First-principles data

1. Mo(110) with an adatom, added Mo atom (originally bonded to 4 Mo) carrying 3 CO, 1.75 nm² cell: r²SCAN+rVV10 (remark: a state may be metastable; a structure isn't fully relaxed) Bader charge of the Mo atom 1.20 e, total Bader charge of the ligands -4.00 e, outward displacement of the Mo atom 0.45 Å, number of the Mo atom's remaining bonds to the surface 0.0
2. bromellite (beryllia), molybdenum interstitial (Mo<sub>i</sub>): r2SCAN (remark: the guest may have taken a host atom's site) Bader charge of the Mo atom (defect charge +5) 2.54 e, Bader charge of the Mo atom (defect charge +4) 2.16 e